| formula | case | theory | remark | result |
|---|---|---|---|---|
| amorphous Si3N4 with NH2 and NH surface densities of 4.3 and 4.3 nm⁻² | etch step (*N)SiF3 + HCl(g) → *NH + SiClF3(g) (HCl breaking the last Si-N back bond; once the site has reacted with 2 HF), at the Si that starts bonded to F at 1.58, F at 1.58, F at 1.58 and N at 1.67 Å, whose 1.67 Å bond breaks, 1.16 nm² cell | HSE06-D3(BJ)//r2SCAN+rVV10 | its edge-sharing tetrahedra may be unusually reactive; one patch of a glass that a learned potential made; one site of one small amorphous model; the surface is metastable, as it has a lower form | theoretical gap between the highest occupied and lowest unoccupied levels of the thin slab, surface states included, after the step and loss of any gaseous product 4.24 eV; vacuum-referenced energy of the slab's highest occupied state after reaction and desorption of any volatile product -5.09 eV; E_LUMO of the reacted slab (E_vac = 0, any gas product removed) -0.85 eV |
| otherwise chlorine-terminated Si(001)-2×1 surface | reaction SnH4(g) → SnH3* + H* (dissociative adsorption) at the two atoms of one dimer (bare Si and bare Si), 2.36 nm² cell | HSE06-D3(BJ)//r2SCAN+rVV10 | its k-points omit Γ, so the gap may be too wide | theoretical thin-slab Eg including surface states prior to reaction 1.56 eV; vacuum-referenced highest occupied level of the unreacted slab -6.32 eV; E_LUMO − E_vac of the slab before reaction -4.76 eV; theoretical transition-state bandgap of the thin slab with surface states included 1.84 eV; theoretical thin-slab band gap including surface states with the products adsorbed 2.29 eV |
| hydroxylated (101) face of α-cristobalite (SiO2) bearing 4.9 Q³ silanols per nm² | etch step (*O)2GeF2 + HF(g) → (*O)GeF3 + *OH (HF breaking the Ge-O back bond; once the site has reacted with 1 HF; Ge in place of the reacting Si atom), 1.63 nm² cell | r2SCAN+rVV10 | - | theoretical Eg of the thin slab before reaction, surface states included 6.22 eV; theoretical band gap of the thin slab with adsorbed products, including surface states 5.44 eV |
| Si0.5Ge0.5(100) with each Si–Ge dimer capped by OH at Si and H at Ge, alternating sides along the row | etch step (*Ge)(*GeH)(*Si)Si(OH) + HBr(g) → (*Ge)(*GeH)(*Si)SiBr + H2O(g) (HBr replacing OH), at the Si that starts bonded to O at 1.66, Si at 2.36, Ge at 2.40 and Ge at 2.47 Å, whose 1.66 Å bond breaks, 1.22 nm² cell | HSE06-D3(BJ)//r2SCAN+rVV10 | its k-points omit Γ, so the gap may be too wide; one random arrangement of the alloy | theoretical Eg of the thin slab before reaction, surface states included 1.89 eV; vacuum-aligned HOMO level of the starting slab -4.99 eV; vacuum-aligned LUMO level of the starting slab -3.10 eV; theoretical transition-state bandgap of the thin slab with surface states 1.86 eV; theoretical gap between the highest occupied and lowest unoccupied levels of the thin slab, surface states included, after the step and loss of any gaseous product 1.90 eV; vacuum-referenced energy of the slab's highest occupied state after reaction and desorption of any volatile product -5.19 eV |